## WMoPt2 (space group Pmmm)
HISS results
density of states within about 0.2 eV of the Fermi level: 0.524 states/eV per atom
mean Fermi velocity: 5.065 10⁵ m/s
shear modulus (Hill average): 173.0 GPa
Young's modulus (Hill average): 442.9 GPa
Poisson's ratio (Hill average): 0.280
longitudinal speed of sound in a polycrystal: 5.507 km/s